Calculated properties

crystal  symmetry  system  method  lowest zone-center optical phonon frequency (negative if imaginary) [cm-1]
2H-Ge  -  -  DFT (PBE)  53.79
ordered Cd₀.₅Zn₀.₅O  P-4m2  ε_biax = -1.2% in the (001) plane  PET-MAD-S 1.6 (machine-learned potential)  96.68